Simulation summary

Crystal, Space group, Theory, Reciprocal of the direction-averaged inverse hole effective mass [m_0]
K2Li2S4Ti, C222, r2SCAN, 1.108